Simulation summary

compound, case, functional, remark, reaction energy with products at infinite separation [eV], "ΔE_rxn (adsorbed products, before desorption) [eV]", energy of desorption of the gaseous product [eV]
hydroxylated monoclinic HfO2(001) with 7.6 bridging OH/nm², "reaction O-H* + (O)2HfCl2* → (O)3HfCl* + HCl (later ligand exchange; following O-H* + HfCl4 → O-HfCl3* + HCl and then O-H* + O-HfCl3* → (O)2HfCl2* + HCl; the grafted Hf is bonded to three O of the surface; one surface proton has also moved), 1.06 nm² simulation cell", r²SCAN+rVV10, not checked against measurements; may be largely strain, 1.88, 1.51, 0.36